First-principles data

With CCSD(T)//PBE0-D3(BJ), we obtain for the gas-phase reaction NiF2 + NH3 → NiF(NH2) + HF (remark: not checked against measurements; the program warned about an electronic state; a large T1 diagnostic) a reaction enthalpy at 298 K of 35.4 kJ/mol. With PBE0-D3(BJ)//ωB97X-D3(BJ) (ωB97X-V for some structures), we obtain for the gas-phase reaction Ru(C2H5)Cp(CO)2 + Si(CH3)(OSiH3)3 → Ru(C2H5)(CH3)(CO)2 + Si(OSiH3)3(cyclo[CHCHCHCHCH]) (second reactant: a molecular model of a methyl; surface modeled: a low-k organosilicate) (remark: not checked against measurements) a reaction enthalpy at 298 K of 229.7 kJ/mol. Calculations on the gas-phase reaction CrCp2 + NH3 → CrCp(NH2) + CpH with CCSD(T)//PBE0-D3(BJ) (remark: not checked against measurements; a ground state's spin is unsure; the program warned about an electronic state) yield a reaction enthalpy at 298 K of 145.5 kJ/mol. With ωB97M-V//ωB97X-D3(BJ), we obtain for the exchange reaction Ti(CH3)Cl3(g) + BCl3(g) → TiCl4(g) + BCl2CH3(g) (remark: not checked against measurements) a reaction enthalpy at 298 K of -88.2 kJ/mol, a Gibbs energy of reaction at 100 °C and 1 bar of -86.6 kJ/mol, a Gibbs energy of reaction at 200 °C and 1 bar of -85.6 kJ/mol, a Gibbs energy of reaction at 300 °C and 1 bar of -84.4 kJ/mol and a Gibbs energy of reaction at 400 °C and 1 bar of -83.1 kJ/mol. Calculations on the gas-phase protolysis WH2Cl3 + H2 → WH3Cl2 + HCl with PBE0-D3(BJ)//ωB97X-D3(BJ) (remark: the same calculation in ωB97M-V missed its lab check on transition metals' reaction enthalpies; a structure keeps a stray imaginary mode; strong spin-orbit coupling is left out) yield a reaction enthalpy at 298 K of 94.0 kJ/mol. With PW6B95-D3(BJ)//ωB97X-D3(BJ), we obtain for the gas-phase ligand exchange Co(acac)2 + AlH(CH3)2 → CoH(acac) + Al(acac)(CH3)2 (acac: acetylacetonate) (remark: not checked against measurements) a reaction enthalpy at 298 K of -69.1 kJ/mol. Calculations on the gas-phase protolysis SiH2Cl2 + CH3CH2OH → SiH2ClOCH2CH3 + HCl with PBE0-D3(BJ)//ωB97X-D3(BJ) yield a reaction enthalpy at 298 K of -11.0 kJ/mol. With r²SCAN-D4//ωB97X-D3(BJ), we obtain for the gas-phase protolysis Ir(MeCp)(chd) + HBr → Ir(chd)Br + MeCpH (MeCpH: 1-methylcyclopentadiene, chd: 1,3-cyclohexadiene) (remark: the same calculation in ωB97M-V missed its lab check on transition metals' reaction enthalpies) a reaction enthalpy at 298 K of 73.7 kJ/mol. With PBE0-D3(BJ)//ωB97X-D3(BJ), we obtain for the gas-phase abstraction pathway from SiH(CH3)3 + Br to SiH(CH2)(CH3)2 + HBr a reaction enthalpy at 298 K of 53.5 kJ/mol. With PBE0-D3(BJ)//ωB97X-D3(BJ), we obtain for the exchange reaction Pt(CH3)2(CO)2(g) + AlH3(g) → PtH(CH3)(CO)2(g) + AlH2(CH3)(g) (remark: not checked against measurements) a reaction enthalpy at 298 K of -46.7 kJ/mol. With CCSD(T)//ωB97X-D3(BJ), we obtain for the exchange reaction TiH(CH3)Cl2(g) + SiH4(g) → TiH2(CH3)Cl(g) + SiH3Cl(g) (remark: not checked against measurements) a reaction enthalpy at 298 K of 128.0 kJ/mol. Calculations on the exchange reaction TaH3(CH3O)2(g) + SiH4(g) → TaH4(CH3O)(g) + SiH3OCH3(g) with CCSD(T)//ωB97X-D3(BJ) (remark: not checked against measurements) yield a reaction enthalpy at 298 K of 133.7 kJ/mol.